yttrium sesquioxide (space group Pbcn, orthorhombic) by PBEsol → modulus of rigidity (Hill average) 69.60 GPa, Young's modulus (Voigt–Reuss–Hill average) 181.9 GPa [experimental value: Y2O3 (Ia-3): shear modulus 65 GPa, Young's modulus 171.5 GPa]
Ga2AlInAs2BiSb (space group Pm, monoclinic) by PET-MAD-S 1.6 (machine-learned potential) → modulus of rigidity (Hill average) 29.38 GPa, Young's modulus (Voigt–Reuss–Hill average) 74.25 GPa, maximum zone-centre vibrational frequency of the computational cell 315.9 cm⁻¹, mixing energy relative to Ga2AlInAs2Sb2 and Ga2AlInAs2Bi2 in the Pm structure 3.967 meV/atom, Hill-averaged Poisson ratio 0.264, polycrystalline longitudinal sound velocity 4.019 km s⁻¹
CoNi3Ag4Cu8 (space group P3m1) by PET-OMat-S (machine-learned potential) → modulus of rigidity (Hill average) 47.41 GPa, Young's modulus (Voigt–Reuss–Hill average) 127.2 GPa, elastic constant C11 208.7 GPa, elastic constant C12 115.8 GPa, elastic constant C13 84.08 GPa, elastic constant C33 219.8 GPa
Co3Pd4 (space group C2/m, monoclinic) by EAM (force field) → modulus of rigidity (Hill average) 54.86 GPa, Young's modulus (Voigt–Reuss–Hill average) 150.4 GPa
diamond-cubic germanium by GFN1-xTB (tight binding) → modulus of rigidity (Hill average) 32.15 GPa, Young's modulus (Voigt–Reuss–Hill average) 83.57 GPa, elastic constant C11 103.5 GPa, elastic constant C12 52.61 GPa, elastic constant C44 37.60 GPa, Hill-averaged Poisson ratio 0.300 [experimental value: shear modulus 56.6 GPa (diamond, isotropic polycrystal average), Young's modulus 133 GPa (single crystal, 298 K, whisker, along its axis), C11 129 GPa (diamond), C12 47.7 GPa (300 K), C44 67 GPa (cubic, single crystal, 298 K, adiabatic), Poisson's ratio 0.28]
W2MoSi6 (space group Fmmm, orthorhombic) by PBEsol → modulus of rigidity (Hill average) 198.4 GPa, Young's modulus (Voigt–Reuss–Hill average) 462.8 GPa
HfZrGeSiO8 (space group I-4, tetragonal) by PBEsol → modulus of rigidity (Hill average) 100.4 GPa, Young's modulus (Voigt–Reuss–Hill average) 264.3 GPa, elastic constant C11 429.1 GPa, elastic constant C12 192.1 GPa, elastic constant C13 148.3 GPa, elastic constant C33 344.6 GPa
Cd6S3TeSe2 (space group P31m, trigonal) by Stillinger-Weber (force field) → modulus of rigidity (Hill average) 33.02 GPa, Young's modulus (Voigt–Reuss–Hill average) 82.57 GPa, maximum zone-centre vibrational frequency of the computational cell 357.7 cm⁻¹, mixing energy relative to Cd2SSe and Cd2STe in the P3m1 structure -0.013 meV/atom, Hill-averaged Poisson ratio 0.250, polycrystalline longitudinal sound velocity 4.294 km s⁻¹
In2PSb (space group R3m) by PET-OMat-S (machine-learned potential) → modulus of rigidity (Hill average) 20.47 GPa, Young's modulus (Voigt–Reuss–Hill average) 53.06 GPa, elastic constant C11 75.27 GPa, elastic constant C12 28.08 GPa, elastic constant C13 24.20 GPa, elastic constant C33 86.91 GPa
YTiO3 (space group R3c, rhombohedral) by SevenNet-l3i5 (machine-learned potential) → modulus of rigidity (Hill average) 49.23 GPa, Young's modulus (Voigt–Reuss–Hill average) 132.3 GPa, maximum zone-centre vibrational frequency of the computational cell 486.1 cm⁻¹, mixing energy relative to Y2O3 and Ti2O3 in the R-3c structure 35.07 meV/atom, Hill-averaged Poisson ratio 0.344, polycrystalline longitudinal sound velocity 6.418 km s⁻¹
Ga3AlN3P (space group P3m1, trigonal) by PET-OMat-S (machine-learned potential) → modulus of rigidity (Hill average) 73.04 GPa, Young's modulus (Voigt–Reuss–Hill average) 184.0 GPa, elastic constant C11 217.8 GPa, elastic constant C12 77.67 GPa, elastic constant C13 68.40 GPa, elastic constant C33 290.1 GPa
NbMoSe4 (space group Pmma, orthorhombic) by PBE+D3(BJ) → modulus of rigidity (Hill average) 33.86 GPa, Young's modulus (Voigt–Reuss–Hill average) 84.45 GPa, Hill-averaged Poisson ratio 0.247
Cu2InAl3 (space group Fmm2, orthorhombic) by PET-OMat-S (machine-learned potential) → modulus of rigidity (Hill average) 21.43 GPa, Young's modulus (Voigt–Reuss–Hill average) 59.16 GPa, Hill-averaged Poisson ratio 0.381, polycrystalline longitudinal sound velocity 4.488 km s⁻¹, vt (polycrystal) 1.970 km s⁻¹, θD from elastic constants 261.8 K
TaNbP2 (space group Cm, monoclinic) by PET-OMAD-S (machine-learned potential) → modulus of rigidity (Hill average) 100.5 GPa, Young's modulus (Voigt–Reuss–Hill average) 256.2 GPa, Hill-averaged Poisson ratio 0.274
Hf2ZrSSe5 (space group Cm, monoclinic) by PBE+D3(BJ) → modulus of rigidity (Hill average) 26.77 GPa, Young's modulus (Voigt–Reuss–Hill average) 64.52 GPa, maximum zone-centre vibrational frequency of the computational cell 290.0 cm⁻¹, mixing energy relative to Hf3SSe5 and Zr3SSe5 in the Cm structure -0.746 meV/atom, Hill-averaged Poisson ratio 0.205
Y2Sc2InN5 (space group I4/mmm, tetragonal) by PET-MAD-S 1.6 (machine-learned potential) → modulus of rigidity (Hill average) 122.8 GPa, Young's modulus (Voigt–Reuss–Hill average) 295.3 GPa, elastic constant C11 340.7 GPa, elastic constant C12 72.90 GPa, elastic constant C13 88.89 GPa, elastic constant C33 307.3 GPa